DFT results

DFT-r2SCAN run on Si3Ge (P-4m2) with N on 2.08% of the Ge sites (2.5×10²⁰ cm⁻³), ordered alloy, periodic array of neutral dopants, at the undoped r2SCAN lattice, site symmetry m, no spin-orbit coupling (remark: not checked against measurements; another form is close in energy, and other methods may prefer it) finished: energy of the conduction valley at 0.33 of the way from Γ to Z relative to the band edge (undoped host) = 0.189 eV, change on doping in the energy of the conduction valley at 0.33 of the way from Γ to Z relative to the band edge = 0.044 eV
TASK on r²SCAN geometries run on Si3Ge (P-4m2) doped with 3.8×10²⁰ cm⁻³ phosphorus (1.04% of the Si sites), ordered alloy, q = 0 dopants in a periodic supercell, 4 Si first neighbours, undoped-host r2SCAN lattice parameters, -42m site symmetry, scalar-relativistic (remark: not checked against measurements; another form is close in energy, and other methods may prefer it) finished: energy of the conduction valley at 0.33 of the way from Γ to Z relative to the band edge (undoped host) = 0.254 eV, change on doping in the energy of the conduction valley at 0.33 of the way from Γ to Z relative to the band edge = -0.011 eV